Simulation summary

TlLiBr2 (Cmcm) by PBEsol => hole mass (harmonic mean over directions) 0.673 m_e
CaTlNaS2 (C2/m) by r2SCAN+SOC => hole mass (harmonic mean over directions) 0.827 m_e
As2S2Se (R-3m) by rVV10 => hole mass (harmonic mean over directions) 0.450 m_e, shear modulus (Hill average) 26.41 GPa, Young's modulus (Hill average) 65.78 GPa, elastic constant C11 108.6 GPa, elastic constant C12 33.66 GPa
YLu3C2F4 (Cm) by PBEsol (remark: doubtful) => hole mass (harmonic mean over directions) 0.917 m_e
AgMgCsTe2 (I-4m2) by TASK (remark: doubtful) => hole mass (harmonic mean over directions) 0.660 m_e
TaRbSI4 (C2) by r2SCAN+D3(BJ)+SOC => hole mass (harmonic mean over directions) 1.224 m_e
TlK2PO4 (I-42m) by AM05 (remark: doubtful) => hole mass (harmonic mean over directions) 4.657 m_e
InAlBa2O5 (Fmm2) by PBEsol => hole mass (harmonic mean over directions) 2.281 m_e, highest zone-centre vibration of the computed cell 791.2 cm⁻¹
AuCaF5 (P-1) by r²SCAN (remark: doubtful) => hole mass (harmonic mean over directions) 4.005 m_e
Sn2ZnMgO6 (R3) by BEEF-vdW (remark: doubtful) => hole mass (harmonic mean over directions) 2.394 m_e
Zn7S4TeSe2 (Cm) by r²SCAN => hole mass (harmonic mean over directions) 0.395 m_e
AgH3N3C3O3Cl (R3m) by r²SCAN (remark: doubtful) => hole mass (harmonic mean over directions) 9.018 m_e
InPt2Ti2Sb (I-42d) by vdW-DF3-opt2 => hole mass (harmonic mean over directions) 0.787 m_e
Mn2SrF6 (P-31m) by PBEsol (remark: doubtful) => hole mass (harmonic mean over directions) 5.489 m_e
Y2TlCsSe4 (P-6m2) by r²SCAN => hole mass (harmonic mean over directions) 0.723 m_e
ZrSr6Se8 (Fm-3m) by r²SCAN => hole mass (harmonic mean over directions) 0.612 m_e
NbTaMg4N6 (Cm) by HSE06 => hole mass (harmonic mean over directions) 1.778 m_e
Cd2Sc2O5 (R3m) by SCAN+rVV10 => hole mass (harmonic mean over directions) 0.928 m_e
Al4ScCuO8 (R3m) by AM05 (remark: doubtful) => hole mass (harmonic mean over directions) 5.307 m_e
Cu2CdSiS2Te2 (Fmm2) by r²SCAN => hole mass (harmonic mean over directions) 0.503 m_e
RbLuRuH6 (F-43m) by HLE16 (remark: doubtful) => hole mass (harmonic mean over directions) 6.834 m_e
Na2ScPS4 (P2/m) by LDA => hole mass (harmonic mean over directions) 0.335 m_e
SiSTe (P21/c) by r2SCAN+D3(BJ) (remark: doubtful) => hole mass (harmonic mean over directions) 1.428 m_e
Na2PbGeTe3Se (Cm) by PBEsol => hole mass (harmonic mean over directions) 0.386 m_e, shear modulus (Hill average) 5.95 GPa, Young's modulus (Hill average) 16.48 GPa, highest zone-centre vibration of the computed cell 251.2 cm⁻¹, energy of mixing from Na2PbGeSe4 and Na2PbGeTe4 in the Cm structure -2.122 meV/atom, Poisson's ratio (Hill average) 0.385
ordered AlSb0.5As0.5 (P-4m2), superlattice with 1/1 periodicity by r²SCAN => hole mass (harmonic mean over directions) 0.226 m_e
V2Mg2O7 (C2/m) by r2SCAN-L => hole mass (harmonic mean over directions) 2.333 m_e
Sr2ZnNBi (P21/m) by r²SCAN => hole mass (harmonic mean over directions) 0.115 m_e
In3PO7 (R3m) by LDA (remark: doubtful) => hole mass (harmonic mean over directions) 2.615 m_e
BClBrI (P21/m) by LDA => hole mass (harmonic mean over directions) 1.842 m_e, shear modulus (Hill average) 4.00 GPa, Young's modulus (Hill average) 10.65 GPa, Poisson's ratio (Hill average) 0.331
CdSiSb2 (I-42d) by r²SCAN => hole mass (harmonic mean over directions) 0.087 m_e, shear modulus (Hill average) 25.93 GPa, Young's modulus (Hill average) 66.57 GPa, elastic constant C11 76.72 GPa, elastic constant C12 37.87 GPa
HgCd5S4Se2 (C2) by BEEF-vdW => hole mass (harmonic mean over directions) 0.836 m_e, energy of mixing from Hg3S2Se and Cd3S2Se in the C2 structure 6.426 meV/atom
Ge3STe2 (Cm) by r²SCAN => hole mass (harmonic mean over directions) 0.257 m_e